ScInO₃ (space group R3c) | HSE06 | calculated smallest direct gap 4.426 eV